Calculated properties

- alpha-GaN, vacancy-Sn pair (V_Ga–Sn_Ga), charge -1, spin 1/2, about C1 symmetry, nucleus: Ga with 4 N at 1.92 to 1.96 Å, 1.92 Å from the atom with the most spin, the higher in isotropic coupling's size of 2 such: HSE06 e²qQ/h for ⁶⁹Ga 12.3 MHz, η 0.44, integrated spin magnetization in the atom's Voronoi volume -0.004 electrons, net s-electron spin within the atom's projector augmented-wave sphere -0.006 electrons, net p-electron spin within the atom's projector augmented-wave sphere -0.011 electrons, d-orbital spin population in the atom's PAW sphere 0.009 electrons